- transition state of the gas-phase protolysis Ru(dmpd)2 + HI → Ru(dmpd)I + Hdmpd, singlet path, step 2 of 2; Hdmpd: 2,4-dimethyl-1,3-pentadiene, dmpd: 2,4-dimethylpentadienyl: ωB97X-D3(BJ) H–C separation for the bond created by the reaction 1.12 Å, bond order (Mayer) of the H–C bond formed on going from reactants to products 0.85
- reactant complex of the gas-phase protolysis AlH(CH$_3$)$_2$ + (CH$_3$)$_3$CNH$_2$ → AlH((CH$_3$)$_3$CNH)(CH$_3$) + CH$_4$, singlet: ωB97X-D3(BJ) H–C separation for the bond created by the reaction 2.84 Å, bond order (Mayer) of the H–C bond formed on going from reactants to products 0.00